DFT results

C interstitial solute at the Sigma 3 (112) symmetric tilt grain boundary with [1-10] tilt axis in CsCl-type NiAl, most stable interstitial site, one solute atom per 0.80 nm²; r2SCAN (remark: not checked against measurements); interstitial segregation energy with respect to bulk NiAl (negative if segregation is exothermic) -1.19 eV